## WRuO4 in Cmmm, (010) facet, 10.3 Å film
GGA-PBEsol results
surface energy: 1.22 J/m²

## MgCuO3 in R-3, (0001) facet, 13.7 Å film
PET-OMat-S (machine-learned potential) results
surface energy: 0.73 J/m²

## AgAsO2 in C2, (001) facet, 6.3 Å film
WC results
remark: doubtful: it includes the strain energy of another functional's geometry
surface energy: 0.31 J/m²

## Mg4ZnO5 in C2/m, (110) surface, 11.3 Å film
MACE-MPA-0 (machine-learned potential) results
surface energy: 2.07 J/m²

## hexagonal zirconium ruthenium phosphide, (10-10) facet, 16.7 Å film
MACE-MPA-0 (machine-learned potential) results
surface energy: 1.99 J/m²

## ordered Mg0.5Zn0.5Se in R3m, (11-20) facet, 8.2 Å film
GGA-PBEsol results
surface energy: 0.43 J/m²

## B1 calcium monoselenide, (001) facet, 14.7 Å film
GGA-PBE results
remark: doubtful: it includes the strain energy of another functional's geometry
surface energy: 0.37 J/m²

## ordered Na2S0.5Se0.5 in P4/mmm, (101) facet, 15.3 Å film
SevenNet-l3i5 (machine-learned potential) results
surface energy: 0.19 J/m²